Simulation summary

RPBE on r2SCAN geometries run on tungsten hemicarbide (#162), In impurity, chemical-potential range limited by precipitation of the pure elements or by vacancies forming spontaneously, without other compounds as competing phases (remark: the same calculation in r2SCAN missed its lab check; this route is in doubt) finished: W-rich equilibrium activation enthalpy of diffusion via V_W, with its most stable site as the zero of energy = 4.08 eV, equilibrium activation energy for diffusion by the W vacancy mechanism, relative to its most stable site (C-rich limit) = 4.02 eV